Calculated properties

[r²SCAN] hexagonal Zr₃RhIr₂Ga₃ (P6̄2m, no. 189): real permittivity ε′ at 633 nm = 17, imaginary permittivity ε″ at 633 nm = 19
[r2SCAN+rVV10] tetragonal C₂₀H₂₄Cl₂N₈Ru (I4, no. 79): ΔH_f = -0.1 eV/atom
[r²SCAN] monoclinic Li₂P₂Se₆ (C2/m, no. 12): ΔH_f = -0.5 eV/atom
[r²SCAN] tetragonal Y₅Pd₂Ga (I4/mcm, no. 140): nearest-neighbour Pd–Pd distance = 2.89 angstrom, NN Y–Pd separation = 2.97 angstrom, NN Y–Ga separation = 3.23 angstrom
[r²SCAN] tetragonal Sc₄TiRh₅ (P4/mmm, no. 123): per-atom electron population of the occupied Sc(3d) states = 1.8, mean energy of the filled scandium 3d states measured from the Fermi level = -2.84 eV, per-atom electron population of the occupied Ti(3d) states = 2.7, mean energy of the filled titanium 3d states measured from the Fermi level = -2.92 eV, per-atom electron population of the occupied Rh(4d) states = 8.4, mean energy of the filled rhodium 4d states measured from the Fermi level = -3.16 eV
[r2SCAN+U] monoclinic NiSiO₃ (C2/c, no. 15): maximum spin moment within an atomic sphere = 1.73 μ_B
[r²SCAN] monoclinic Sc₆CoAl₃ (P2₁/m, no. 11): zz component of the Co electric-field-gradient tensor in its principal axis system = -2.39 ×10²¹ V/m², asymmetry parameter of the electric field gradient at Co = 0.43, magnitude of C_Q(Co) = 24.2 MHz, highest-frequency Co NQR line = 5.09 MHz
[r2SCAN+rVV10] trigonal Ba₃Pd₄Bi₂Sb₂ (P3̄m1, no. 164): mean imaginary dielectric constant ε₂ due to interband transitions at wavelengths of 800 to 2500 nm = 17
[r²SCAN] orthorhombic AuGeTe (Pca2₁, no. 29): N(E_F) with SOC = 0.48 per eV per atom
[r²SCAN] tetragonal TiFe₄P₂ (P4₂/mnm, no. 136): real permittivity ε′ at 633 nm = 0.36, imaginary permittivity ε″ at 633 nm = 22
[r²SCAN] tetragonal Y₂MgPt₄Ga₃ (P4̄m2, no. 115): average Bader volume of Y = 15.5 Å^3, average Bader volume of Mg = 5.7 Å^3, average Bader volume of Pt = 25.9 Å^3, average Bader volume of Ga = 15.0 Å^3
[r²SCAN] tetragonal AgCu₂SbS₄ (I4̄2m, no. 121): zz component of the Ag electric-field-gradient tensor in its principal axis system = 3.21 ×10²¹ V/m², asymmetry parameter of the electric field gradient at Ag = 0.00, zz component of the Cu electric-field-gradient tensor in its principal axis system = -0.61 ×10²¹ V/m², asymmetry parameter of the electric field gradient at Cu = 0.00, magnitude of C_Q(Cu) = 3.26 MHz, highest-frequency Cu NQR line = 1.63 MHz